DFT results

We ran HSE06 hybrid DFT on Mo substituting for In in bixbyite In2O3 (Ia-3) (charge +2, spin 1/2, on the In site with 6 O at a mean 2.19 Å, about C2 symmetry, nucleus: In with 6 O at 2.10 to 2.30 Å, 3.87 Å from the atom with the most spin, mean of 2 alike) and found that its quadrupole coupling eQVzz/h of ¹¹⁵In is -163 MHz, its field-gradient asymmetry η is 0.63, its net spin on the atom (in its Voronoi cell) is 0.001 electrons, its net s spin on the atom (in its PAW sphere) is 0.001 electrons and its net p spin on the atom (in its PAW sphere) is 0.001 electrons.